Task: estimate the r2SCAN+rVV10 shifted to the HSE06 gap result for MnIn2Se2S2 in C2.
Answer: theoretical offset of the absorption onset above the band gap 0.08 eV, photon energy at which the direct absorption coefficient reaches 10 μm⁻¹ 3.16 eV, direct contribution to the absorption coefficient at 589 nm 0.00 per μm and ideal solar cell efficiency η (thickness L = 0.5 μm, direct absorption) 14.6 %

Task: estimate the r2SCAN+U result for LiNiAmF6 in P-31c.
Answer: nearest-neighbour bond length d(Ni–F) 2.00 Å, nearest-neighbour bond length d(Li–F) 2.01 Å and nearest-neighbour bond length d(Am–F) 2.30 Å

Q: What does DFT (r2SCAN) give for Y8P3OS4 in R-3m?
A: The wavelength of the dip in reflectivity is 530 nm and the reflectivity at the dip wavelength is 6 %.

Q: What does DFT (r2SCAN) give for Sc2OsZn in P4/mmm?
A: The theoretical band-gap energy (incl. SOC) is 0.00 eV.